Calculations on Au₅Cu₅Sn₂ (P2, monoclinic) (at 10 GPa) with PBEsol yield a D(E) averaged from about 0.4 eV below to about 0.4 eV above E_F of 0.278 states/eV per atom.
Calculations on Zr5Tl (P-62m) with r2SCAN yield a formation energy from the elements of 0.0 eV atom⁻¹.